| Crystal | Symmetry | Case | Functional | Remark | Defect formation energy [eV] |
|---|---|---|---|---|---|
| cubic H6LuNaRu | F-43m, no. 216 | neutral helium at an interstitial site, 36-atom cell, from the pure elements | r2SCAN meta-GGA | - | 1.28 |
| monoclinic AsGa6In2Sb7 | Cm, no. 8 | neutral missing gallium atom (site 4 of 6), 48-atom cell, from the pure elements | r2SCAN+rVV10 | doubtful | 1.76 |
| orthorhombic AsIn8P7 | Amm2, no. 38 | neutral arsenic-on-indium antisite defect (site 1 of 6), 32-atom cell, from the pure elements | SevenNet-l3i5+D3(BJ) (machine-learned potential) | - | 1.28 |
| orthorhombic MnO4W | Cmcm, no. 63 | neutral hydrogen at an interstitial site, 36-atom cell, from the pure elements | optB88-vdW | not the ground state; doubtful: it includes the strain energy of another functional's geometry | 1.17 |
| trigonal C3Nb2TaW3 | P3m1, no. 156 | neutral missing tungsten atom (site 1 of 3), 36-atom cell, from the pure elements | SG4 | doubtful: it includes the strain energy of another functional's geometry | 4.08 |
| Hf2CSn | R-3m | neutral Hf interstitial, 28-atom cell, from the pure elements | HSE06 hybrid DFT | doubtful: it includes the strain energy of another functional's geometry | 4.82 |
| trigonal HfS4Se4Sn3 | P3m1, no. 156 | neutral missing tin atom (site 1 of 3), 36-atom cell, from the pure elements | rev-vdW-DF2 | - | 1.96 |
| trigonal PtS3TeZr | P3m1, no. 156 | neutral missing zirconium atom, 24-atom cell, from the pure elements | N12 | doubtful: it includes the strain energy of another functional's geometry | 7.24 |
| hexagonal Al5Ba4GaSr | P-6m2, no. 187 | neutral missing aluminum atom (6-fold site), 33-atom cell, from the pure elements | BEEF-vdW | doubtful: it includes the strain energy of another functional's geometry | 1.49 |
| monoclinic Cd4Mg2Se3Te3 | Cm, no. 8 | neutral missing selenium atom (site 2 of 3), 36-atom cell, from the pure elements | r2SCAN meta-GGA | - | 3.62 |
| orthorhombic CdK2Sn | Cmcm, no. 63 | neutral missing tin atom, 32-atom cell, from the pure elements | DFT (PBEsol) | doubtful | 1.41 |
| rhombohedral In3Te4Y | R-3m, no. 166 | neutral native indium interstitial, 32-atom cell, from the pure elements | DFT-LDA | doubtful: it includes the strain energy of another functional's geometry | 0.43 |